First-principles data

With HSE03, we obtain for the (001) surface of NaAsS2 (C2/c) (13.7 Å film) an E_vac − E_CBM of 3.71 eV.
With PBEsol+D3(BJ), we obtain for ordered GaP0.2As0.4Sb0.4 (0 1 0) (Cm) (4.1 Å slab) an E_vac − E_CBM of 3.61 eV.